Computed values

formula	space group	theory	result
PtNi$_2$	Pnma	r²SCAN	magnetic moment per atom 0.65 μ_B/atom
C$_{13}$H$_{15}$FN$_2$O$_3$	P$\bar{1}$	r²SCAN+rVV10	d$_{NN}$(C–H) 1.08 Å; d$_{NN}$(O–N) 1.22 Å; d$_{NN}$(C–O) 1.24 Å; d$_{NN}$(C–N) 1.35 Å; C–C nearest-neighbor distance 1.38 Å; d$_{NN}$(C–F) 1.44 Å
Cu$_2$NiLa	R3m	r²SCAN	width of the energy range where the principal components of Re ε differ in sign 0.00 eV; ⟨ε$_2$^inter⟩ (800–2500 nm) 41
SnIn$_7$Mg$_4$	P$\bar{1}$	r²SCAN	stiffness matrix element C$_{24}$ -1.0 GPa; stiffness matrix element C$_{25}$ 0.7 GPa; stiffness matrix element C$_{26}$ -0.3 GPa; stiffness matrix element C$_{34}$ 0.0 GPa; stiffness matrix element C$_{35}$ -0.1 GPa; stiffness matrix element C$_{36}$ 0.1 GPa
Np$_2$CdLiO$_8$	C2/m	HSE06	computed E$_g$ 2.31 eV
VP$_2$S$_6$	P1	r²SCAN+rVV10	effective hole mass in the layer plane 2.4 mₑ; density-of-states mass m$_d$* for holes 2.6 mₑ; effective density of states in the valence band at 300 K 1.1e+20 cm⁻³; energy separation to the next valence band of the same spin 0.12 eV; energy distance to the opposite-spin VBM 0.21 eV
K4CaCl6	R-3c	HSE06	computed E$_g$ 6.59 eV
Co$_2$NaF$_6$	C2/m	r²SCAN+U	enthalpy of formation -2.40 eV atom⁻¹
PbMnS$_2$O$_8$	P4$_3$2$_1$2	r²SCAN+U	maximum sphere-projected spin moment 4.30 Bohr magnetons; stabilization energy of the best altermagnetic state over the best competing magnetic state -2.1 meV per magnetic atom
K$_2$LiS$_3$C$_3$N$_3$	Pna2$_1$	r²SCAN	occupation n_3p per S atom 4.4; S 3p-band center vs. VBM (occupied states) -1.70 eV
PuKBr$_6$	R$\bar{3}$	r²SCAN+U	magnitude of the Br quadrupole coupling constant 153 MHz; highest nuclear quadrupole resonance frequency of bromine 76.7 MHz
Mg$_2$La$_3$	I4/mmm	r²SCAN	stiffness matrix element C$_{11}$ 47.4 GPa; stiffness matrix element C$_{12}$ 21.4 GPa; stiffness matrix element C$_{13}$ 24.6 GPa; stiffness matrix element C$_{33}$ 38.7 GPa; stiffness matrix element C$_{44}$ 33.6 GPa; stiffness matrix element C$_{66}$ 32.0 GPa
Rh$_4$Ni$_5$Mn	C2/m	r²SCAN + spin-orbit coupling	MAE/V 1.40 MJ/m³; magnetocrystalline energy 0.18 meV per magnetic atom; magnetic anisotropy field H$_K$ 3.5 T; hardness parameter κ 1.31; theoretical limit of the magnetic energy product (BH)_max 204 kJ/m³; total spin magnetisation (μ₀M_spin) 1.01 T
SrScGa2	P4/mmm	r²SCAN	ε″ (interband, 3 eV) 11; ε″ (interband, 5 eV) 6.0
Co$_9$MoTa$_2$	P4/mmm	r²SCAN	volume 11.7 Å³/atom
Zn$_4$CuRh$_3$Sr$_2$	P$\bar{4}$m2	r²SCAN	density of states at the Fermi level 0.35 per eV per atom